Computed values

* AlN [P6$_{3}$mc], periodically ordered alloy containing 1 Ca_Al per 8 Al lattice sites, wurtzite structure, neutral Al7CaN8 cell of symmetry Cm, in tension along [0001], other stresses relaxed: DFT-PBEsol (remark: the cell distorts with no load, and only one orientation of that was followed) tensile stress (true) at 1% extension 2.63 GPa, tensile stress (true) at 2.5% extension 6.66 GPa, tensile stress (true) at 5% extension 13.4 GPa, tensile stress (true) at 7.5% extension 19.9 GPa, tensile stress (true) at 10% extension 25.5 GPa, tensile stress (true) at 12.5% extension 29.5 GPa